DFT results

| crystal | space group | system | functional | work function Φ [eV] |
|---|---|---|---|---|
| (213̄0)-oriented NiAs-type IrSb surface | - | - | DFT (PBEsol) | 4.86 |
| (101̄0)-oriented hexagonal Mg₆IrTl₂ surface | P6̄2m, hexagonal | - | r2SCAN meta-GGA | 3.87 |
| YNi2Ga5 | Immm | (110) surface, no spin | DFT (PBEsol) | 3.74 |
| (001)-oriented monoclinic Li₆ZnGe₂ surface | C2/m, monoclinic | - | r2SCAN meta-GGA | 3.07 |
| (001)-oriented orthorhombic Au₄Pb₃ surface | Cmcm, orthorhombic | - | r2SCAN meta-GGA | 4.50 |
| (110)-oriented orthorhombic Sr₃Bi₂O surface | Cmcm, orthorhombic | - | r2SCAN+rVV10 | 3.70 |
| Sc8C2N3 | C2/m | (310) surface | r2SCAN meta-GGA | 3.18 |
| (112̄0)-oriented rhombohedral YSc₃Ni₄ surface | R3̄m, rhombohedral | non-spin-polarized | r2SCAN meta-GGA | 3.41 |